First-principles data

Crystal, Space group, Case, Method, Remark, Result, measured
nickel zinc silicide Ni3Zn3Si, "R-3m, #166", in the Ni3Zn3Ga lattice, vdW-DF-C09, doubtful, density of electronic states g(E) within roughly 0.2 eV on either side of the Fermi level 0.477 states/eV per atom, -
α-Ti, "P63/mmc, #194", -, vdW-DF3-opt2, -, density of electronic states g(E) within roughly 0.2 eV on either side of the Fermi level 1.141 states/eV per atom; mean magnitude of the group velocity on the Fermi surface 2.677 10⁵ m/s, -
La2Cu2Sn intermetallic, "Cmmm, #65", -, DFT-LDA, -, density of electronic states g(E) within roughly 0.2 eV on either side of the Fermi level 0.755 states/eV per atom, -
VRh, P2/m, -, HLE17, -, density of electronic states g(E) within roughly 0.2 eV on either side of the Fermi level 0.815 states/eV per atom, -
yttrium gallium selenide Y3GaSe2, "Immm, #71", under biaxial strain of -1% in the (001) plane, MS-B86bl, -, density of electronic states g(E) within roughly 0.2 eV on either side of the Fermi level 0.206 states/eV per atom, -
TaV3 intermetallic, "Fm-3m, #225", -, WC, -, density of electronic states g(E) within roughly 0.2 eV on either side of the Fermi level 1.775 states/eV per atom; mean magnitude of the group velocity on the Fermi surface 3.752 10⁵ m/s, -
Ti3Au intermetallic, "Cmcm, #63", in the Ti3Rh lattice, r2SCAN+SOC, -, density of electronic states g(E) within roughly 0.2 eV on either side of the Fermi level 1.011 states/eV per atom, -
Ti3Ir2NiAl3 intermetallic, "P-62m, #189", under biaxial strain of +3% in the (0001) plane, r2SCAN+rVV10, -, density of electronic states g(E) within roughly 0.2 eV on either side of the Fermi level 0.367 states/eV per atom; ΔE vs. the undeformed cell 27.49 meV per atom; average in-plane stress (tensile positive) 9.563 GPa, -
TaAuZn4 intermetallic, "P6/mmm, #191", -, r2SCAN+SOC, -, density of electronic states g(E) within roughly 0.2 eV on either side of the Fermi level 0.364 states/eV per atom, -
B2La2NiPdRh4, "I4/mmm, #139", -3% [001] uniaxial strain, DFT (PBEsol), -, density of electronic states g(E) within roughly 0.2 eV on either side of the Fermi level 0.136 states/eV per atom; ΔE vs. the undeformed cell 10.35 meV per atom; uniaxial stress (tension positive) -7.533 GPa, -
ScMnNi4 intermetallic, "F-43m, #216", -, LDA (VWN), -, density of electronic states g(E) within roughly 0.2 eV on either side of the Fermi level 0.909 states/eV per atom; spin polarization near EF -40.59 %; largest on-site spin moment 3.743 μ_B, -
C4Si2TaTi, "P3m1, #156", -, HSEsol, -, density of electronic states g(E) within roughly 0.2 eV on either side of the Fermi level 0.223 states/eV per atom; polycrystalline shear modulus in the Voigt-Reuss-Hill approximation 88.78 GPa; Hill Young's modulus EH 234.1 GPa; C11 389.8 GPa; C12 129.7 GPa; C13 126.1 GPa, -
lutetium cobalt fluoride LuCoF6, "R-3, #148", -, DFT (PBEsol), -, density of electronic states g(E) within roughly 0.2 eV on either side of the Fermi level 0.862 states/eV per atom; spin polarization near EF -100 %; polycrystalline shear modulus in the Voigt-Reuss-Hill approximation 21.18 GPa; Hill Young's modulus EH 37.61 GPa; C11 36.82 GPa; C12 -22.29 GPa, -
Ru3CuAl4 intermetallic, "P4/mmm, #123", -, r2SCAN meta-GGA, -, density of electronic states g(E) within roughly 0.2 eV on either side of the Fermi level 0.329 states/eV per atom, -
AgAuSn8 intermetallic, "C222, #21", -, vdW-DF-cx, -, density of electronic states g(E) within roughly 0.2 eV on either side of the Fermi level 0.468 states/eV per atom, -
silver manganese selenide AgMnSe2, "I-42d, #122", -, HSEsol, not the ground state; doubtful: it relaxed to a cell whose proportions differ from the given one's by over 8%, density of electronic states g(E) within roughly 0.2 eV on either side of the Fermi level 0.421 states/eV per atom; largest on-site spin moment 4.346 μ_B, -
Hf2MoCu intermetallic, "P4/mmm, #123", in the Hf2MoPt lattice, TM, -, density of electronic states g(E) within roughly 0.2 eV on either side of the Fermi level 0.906 states/eV per atom; mean magnitude of the group velocity on the Fermi surface 3.928 10⁵ m/s, -
orthorhombic Cu2GeSe3, -, under biaxial strain of -0.5% in the (001) plane, r2SCAN meta-GGA, -, density of electronic states g(E) within roughly 0.2 eV on either side of the Fermi level 0.123 states/eV per atom; ΔE vs. the undeformed cell 0.259 meV per atom; average in-plane stress (tensile positive) -0.395 GPa, -
Bi2Ga3In2P3, "R3m, #160", -, HSE06 hybrid DFT, -, density of electronic states g(E) within roughly 0.2 eV on either side of the Fermi level 0.091 states/eV per atom, -
zinc scandium selenide ZnScSe2, "P4/mmm, #123", in the MgScSe2 lattice, DFT-LDA, -, density of electronic states g(E) within roughly 0.2 eV on either side of the Fermi level 0.416 states/eV per atom; mean magnitude of the group velocity on the Fermi surface 6.454 10⁵ m/s, -
TaFeIr2 intermetallic, "I-4m2, #119", in the CrFeIr2 lattice, DFT (PBEsol), -, density of electronic states g(E) within roughly 0.2 eV on either side of the Fermi level 0.736 states/eV per atom; mean magnitude of the group velocity on the Fermi surface 3.854 10⁵ m/s; largest on-site spin moment 0.000 μ_B, -
Zr2NiAg intermetallic, "Fm-3m, #225", -, OFR2, -, density of electronic states g(E) within roughly 0.2 eV on either side of the Fermi level 1.319 states/eV per atom; mean magnitude of the group velocity on the Fermi surface 3.100 10⁵ m/s, -
Co2HfGa intermetallic, "P4/mmm, #123", under biaxial strain of -3% in the (001) plane, WC, -, density of electronic states g(E) within roughly 0.2 eV on either side of the Fermi level 0.499 states/eV per atom; mean magnitude of the group velocity on the Fermi surface 3.743 10⁵ m/s, -
CMo3NTa, "Cm, #8", -, HSE06 hybrid DFT, -, density of electronic states g(E) within roughly 0.2 eV on either side of the Fermi level 0.399 states/eV per atom, -
Heusler Co2GaMn, -, -, DFT (PBEsol), -, density of electronic states g(E) within roughly 0.2 eV on either side of the Fermi level 0.562 states/eV per atom; mean magnitude of the group velocity on the Fermi surface 1.997 10⁵ m/s; spin polarization near EF 75.18 %; largest on-site spin moment 2.641 μ_B, "ordered moment = 3 μB (L21, for Mn)"
tungsten vanadium nitride WV2N, "C2/m, #12", -, r2SCAN meta-GGA, -, density of electronic states g(E) within roughly 0.2 eV on either side of the Fermi level 0.661 states/eV per atom; mean magnitude of the group velocity on the Fermi surface 3.947 10⁵ m/s; free-carrier plasma energy averaged over all directions 5.484 eV; ρ0λ averaged over transport directions 7.898 10⁻¹⁶ Ω m², -
ZrCuSi2, P4/nmm, -, r2SCAN meta-GGA, -, density of electronic states g(E) within roughly 0.2 eV on either side of the Fermi level 0.388 states/eV per atom, -
TiN, P63/mmc, started as NiAs type, HSEsol, -, density of electronic states g(E) within roughly 0.2 eV on either side of the Fermi level 0.252 states/eV per atom; mean magnitude of the group velocity on the Fermi surface 5.109 10⁵ m/s, -
AgAuIn2 intermetallic, "P-3m1, #164", in the PdAuIn2 lattice, DFT (PBEsol), -, density of electronic states g(E) within roughly 0.2 eV on either side of the Fermi level 0.394 states/eV per atom; mean magnitude of the group velocity on the Fermi surface 10.72 10⁵ m/s; free-carrier plasma energy averaged over all directions 8.162 eV; intraband plasma energy for polarisation parallel to the basal plane 8.522 eV; free-carrier plasma energy in the c direction 7.389 eV; ρ0λ averaged over transport directions 8.797 10⁻¹⁶ Ω m², -
RuNi2Si3, P4/mmm, -, AM05, -, density of electronic states g(E) within roughly 0.2 eV on either side of the Fermi level 0.281 states/eV per atom, -
NbCu intermetallic, "P4/mmm, #123", -, BEEF-vdW, -, density of electronic states g(E) within roughly 0.2 eV on either side of the Fermi level 0.894 states/eV per atom; mean magnitude of the group velocity on the Fermi surface 5.204 10⁵ m/s; polycrystalline shear modulus in the Voigt-Reuss-Hill approximation 50.41 GPa; Hill Young's modulus EH 136.5 GPa; C11 222.5 GPa; C12 124.5 GPa, -
NbCo intermetallic, "P2/m, #10", -, DFT-LDA, -, density of electronic states g(E) within roughly 0.2 eV on either side of the Fermi level 1.182 states/eV per atom, -